* HfPtTi2S8 [P3m1]: rVV10 compression modulus 43 GPa
* InGa2Sb2P [No. 36]: DFT (PBEsol) compression modulus 55 GPa
* calcium cyanamide (CaCN2) [No. 166]: DFT (PBEsol) (remark: doubtful: it relaxed to a cell whose proportions differ from the given one's by over 8%) compression modulus 75 GPa
* Be2PN3 [Cmc21]: DFT (PBEsol) compression modulus 226 GPa
* Al6P5As [No. 21]: PET-OMAD-S (machine-learned potential) compression modulus 80 GPa
* V4TiC4 [I4/m]: GFN1-xTB (tight binding) compression modulus 196 GPa
* Al3P2N [No. 119]: PET-OMat-S (machine-learned potential) compression modulus 105 GPa
* LuInB2O6 [No. 148]: DFT (r2SCAN) compression modulus 166 GPa
* intermetallic Cr2Ru5Ir [No. 139]: PET-OMat-S (machine-learned potential) (remark: not the ground state) compression modulus 259 GPa
* intermetallic MgHfNiZn [No. 216]: PET-OMat-S (machine-learned potential) compression modulus 105 GPa
* Ga5BP6 [No. 25]: PET-OMAD-S+D3(BJ) (machine-learned potential) compression modulus 93 GPa
* In5NP3As [No. 160]: MACE-MPA-0 (machine-learned potential) compression modulus 69 GPa
* intermetallic Y2RuZn2 [No. 139]: DFT (PBEsol) compression modulus 84 GPa
* Ca2SbI [No. 166]: DFT (PBEsol) compression modulus 28 GPa
* MgZnCd2S2Se2 [No. 6]: hybrid DFT (HSE06) compression modulus 57 GPa
* Rb4TeSeS4 [No. 8]: SevenNet-l3i5 (machine-learned potential) compression modulus 10 GPa
* Au2Al2SSe3 [No. 5]: rVV10+U compression modulus 39 GPa
* Fe6CoNi2Si3 [Imm2]: DFT (PBEsol) compression modulus 223 GPa
* HgGa4As4S [No. 160]: DFT (PBEsol) compression modulus 67 GPa
* Ga2BiSbO8 [No. 71]: MACE-MPA-0 (machine-learned potential) compression modulus 168 GPa
* lutetium oxyfluoride (LuOF) [No. 62]: PET-OMAD-S (machine-learned potential) (remark: doubtful: it relaxed to a cell whose proportions differ from the given one's by over 8%) compression modulus 120 GPa
* In2AsBi [No. 122]: PET-MAD-S 1.6 (machine-learned potential) compression modulus 44 GPa
* TaNb3As4O4 [Cm]: MACE-MPA-0 (machine-learned potential) compression modulus 71 GPa
* ordered Zr0.5Hf0.5N [No. 59]: PET-OMAD-S (machine-learned potential) compression modulus 255 GPa
* K2GaO2F [No. 164]: hybrid DFT (HSE06) compression modulus 91 GPa
* Ga4PNSb2 [No. 25]: DFT (PBEsol) compression modulus 70 GPa
* CsKH2Br4 [No. 97]: DFT (PBEsol) compression modulus 12 GPa
* Sr2ZrAlO6 (strontium zirconium aluminum oxide) [No. 225]: DFT (PBEsol) compression modulus 162 GPa
* PrAgO (praseodymium silver oxide) [No. 129]: MACE-MPA-0 (machine-learned potential) compression modulus 64 GPa
* Be2Si2P3Sb [No. 5]: PET-OMat-S (machine-learned potential) compression modulus 79 GPa
* MgAg2SnS4 [P-42m]: PET-OMAD-S (machine-learned potential) compression modulus 58 GPa
* intermetallic Mg4LaZn [No. 123]: DFT (PBEsol) compression modulus 40 GPa